First-principles data

Within r²SCAN, W3Sn2Cs2O12 [P2_13] is found to have a shear modulus of 7 GPa and a Young's modulus of 17 GPa.

Ge2SiSe4Br4 [P2221] was studied in HSE, where its calculated least direct gap equals 2.78 eV.

Y2C2Te(110) [Pnma] was studied in r2SCAN+rVV10, where its surface energy equals 1.07 J/m².

LaRuSi3 [I4mm] was studied in r²SCAN, where its bulk modulus equals 120 GPa.

Within r²SCAN, Ni8AuSn4Te8 [P63/mmc] is found to have an energy of formation of -0.23 eV per atom.

Within r²SCAN, VNbN3 [Cmcm] is found to have a density of 6.53 g/cm³, an energy above competing phases of 94 meV/atom, a cohesive energy of 6.12 eV/atom and a states at Fermi level of 0.23 per eV per atom.

Within an optimally tuned hybrid (PBE-based), GaZn10CuS12 [P31m] is found to have a tuned share of exact exchange at short range of 27.4 % and a spread of the Wannier function that it's tuned on of 0.68 Å².

Within r²SCAN, AlMgNaH6 [P-31c] is found to have a bulk modulus of 33 GPa.